- bare Cu(100) surface, ordered monolayer of the carboxylic acid C12H22O2 (R-COOH → RCOO* + ½ H2, R = undec-10-enyl), 5.26 molecules/nm², 2 per cell: rev-vdW-DF2 (remark: not checked against measurements) per-molecule reaction energy ΔE_r (from the uncoated surface and gaseous reactant, ΔE_r < 0 favorable) -1.75 eV, monolayer formation energy per unit area from the uncoated surface and the gas (negative if favourable) -9.2 eV/nm², work function of the unfunctionalized surface 4.81 eV